Simulation summary

crystal; symmetry; functional; result
manganese(III) arsenate (MnAsO₄); Cc, monoclinic; r²SCAN+U shifted to the HSE06 gap; "zero-frequency electronic refractive index 2.09; electronic part of the relative permittivity (ε_el) 4.35; index of refraction at 589 nm 2.19; static electronic birefringence 0.311; birefringence at 589 nm 0.367; Abbe number 11"
CsK₂PuI₆; R3, rhombohedral; r²SCAN+rVV10 shifted to the HSE06 gap; "zero-frequency electronic refractive index 1.72; electronic part of the relative permittivity (ε_el) 2.97; index of refraction at 589 nm 1.76; static electronic birefringence 0.011; birefringence at 589 nm 0.014; Abbe number 29"
HgMnBr4; R-3m; r²SCAN+U+rVV10 shifted to the HSE06 gap; "zero-frequency electronic refractive index 2.09; electronic part of the relative permittivity (ε_el) 4.35; index of refraction at 589 nm 2.17; static electronic birefringence 0.028; birefringence at 589 nm 0.028; Abbe number 18"
KTl2Br4; P2/m; r²SCAN+rVV10 shifted to the HSE06 gap; "zero-frequency electronic refractive index 2.15; electronic part of the relative permittivity (ε_el) 4.62; index of refraction at 589 nm 2.20; static electronic birefringence 0.151; birefringence at 589 nm 0.185; photon energy at which the direct absorption coefficient reaches 1 μm⁻¹ 0.84 eV"
Sr₄O₃F₂; C2/m, monoclinic; r²SCAN shifted to the HSE06 gap; "zero-frequency electronic refractive index 1.66; electronic part of the relative permittivity (ε_el) 2.76; index of refraction at 589 nm 1.69; static electronic birefringence 0.012; birefringence at 589 nm 0.011; Abbe number 40"
LaYCu₂O₂S₂; P4mm, tetragonal; r²SCAN shifted to the HSE06 gap; "zero-frequency electronic refractive index 2.50; electronic part of the relative permittivity (ε_el) 6.25; index of refraction at 589 nm 2.65; static electronic birefringence 0.114; birefringence at 589 nm 0.162; photon energy at which the direct absorption coefficient reaches 1 μm⁻¹ 2.73 eV"
C₈H₁₀N₄O₂; P2₁/c, monoclinic; r²SCAN+rVV10 shifted to the HSE06 gap; "zero-frequency electronic refractive index 1.87; electronic part of the relative permittivity (ε_el) 3.51; index of refraction at 589 nm 1.96; static electronic birefringence 0.413; birefringence at 589 nm 0.513; Abbe number 12"
PbCuF4; I4/mcm; r²SCAN shifted to the HSE06 gap; "zero-frequency electronic refractive index 1.68; electronic part of the relative permittivity (ε_el) 2.82; index of refraction at 589 nm 1.70; static electronic birefringence 0.024; birefringence at 589 nm 0.027; Abbe number 39"
cesium copper tribromide (CsCuBr₃); C222₁, orthorhombic; r²SCAN+rVV10 shifted to the HSE06 gap; "zero-frequency electronic refractive index 2.38; electronic part of the relative permittivity (ε_el) 5.64; index of refraction at 589 nm 3.30; static electronic birefringence 0.408; birefringence at 589 nm 0.379; photon energy at which the direct absorption coefficient reaches 1 μm⁻¹ 1.84 eV"
KLiZnS2; I-4m2; r²SCAN shifted to the HSE06 gap; "zero-frequency electronic refractive index 2.06; electronic part of the relative permittivity (ε_el) 4.23; index of refraction at 589 nm 2.13; static electronic birefringence 0.043; birefringence at 589 nm 0.050; Abbe number 20"
SrAgPoF; P4/nmm, tetragonal; r²SCAN shifted to the HSE06 gap + SOC; "zero-frequency electronic refractive index 2.79; electronic part of the relative permittivity (ε_el) 7.76; index of refraction at 589 nm 2.99; static electronic birefringence 0.151; birefringence at 589 nm 0.058; photon energy at which the direct absorption coefficient reaches 1 μm⁻¹ 0.79 eV"
Ca₅AlTi₃NbSi₅O₂₅; P1̄, triclinic; r²SCAN shifted to the HSE06 gap; "zero-frequency electronic refractive index 1.90; electronic part of the relative permittivity (ε_el) 3.59; index of refraction at 589 nm 1.94; static electronic birefringence 0.132; birefringence at 589 nm 0.151; Abbe number 31"
Li₅CrBr₄Cl₄; Cmmm, orthorhombic; r²SCAN+U shifted to the HSE06 gap; "zero-frequency electronic refractive index 1.86; electronic part of the relative permittivity (ε_el) 3.44; index of refraction at 589 nm 1.91; static electronic birefringence 0.056; birefringence at 589 nm 0.079; Abbe number 19"
vanadium triiodide (VI₃); C2/c, monoclinic; r²SCAN+U+rVV10 shifted to the HSE06 gap; "zero-frequency electronic refractive index 2.39; electronic part of the relative permittivity (ε_el) 5.72; index of refraction at 589 nm 2.68; static electronic birefringence 0.255; birefringence at 589 nm 0.372; photon energy at which the direct absorption coefficient reaches 1 μm⁻¹ 1.86 eV"
Na₂TlNbSe₄; Fmm2, orthorhombic; r²SCAN+rVV10 shifted to the HSE06 gap; "zero-frequency electronic refractive index 2.66; electronic part of the relative permittivity (ε_el) 7.08; index of refraction at 589 nm 3.14; static electronic birefringence 0.085; birefringence at 589 nm 0.153; photon energy at which the direct absorption coefficient reaches 1 μm⁻¹ 2.22 eV"
Ag₄BrCl₂F; Pmn2₁, orthorhombic; r²SCAN+rVV10 shifted to the HSE06 gap; "zero-frequency electronic refractive index 2.09; electronic part of the relative permittivity (ε_el) 4.37; index of refraction at 589 nm 2.17; static electronic birefringence 0.060; birefringence at 589 nm 0.079; photon energy at which the direct absorption coefficient reaches 1 μm⁻¹ 3.42 eV"